DFT (LDA) gives TiO₂ in the rutile structure with Al on 2 of the Ti sites and 1 O site left vacant in 8 formula units (most stable configuration found, (110)-oriented film pseudomorphic on SnO₂, P1 symmetry) (remark: not checked against measurements; the film keeps a shear from its dopants' order) a basal-parameter misfit strain imposed on the film plane (+ tensile, − compressive) of 4.90 % and a strain applied to the film plane via the c lattice parameter (tension positive) of 9.05 %.